DFT results

| Formula | Symmetry | Case | Method | Result |
|---|---|---|---|---|
| U<sub>2</sub>Ni<sub>2</sub>In | P4/mbm, tetragonal | (100) face, film 7.4 angstroms in thickness | DFT (PBEsol) | net spin moment 0.7 Bohr magnetons per atom |
| CoIn2 | - | (101) film, about 8 Å thick, with Ir for the outermost Co | DFT (PBEsol) | WF 4.4 eV |